Calculated properties

compound; system; theory; remark; F 1s binding-energy shift excluding final-state relaxation, relative to F bound to Xe in gaseous XeF2 [eV]
bare anatase-phase TiO2 (101) substrate; F atom (bonded to Xe, and to Ti of the surface) of intact adsorbed XeF2, areal coverage of 0.86 per square nanometer; r2SCAN ΔSCF on r2SCAN+rVV10 geometries; "not checked against measurements; at best metastable, as a reacted form is lower"; 1.20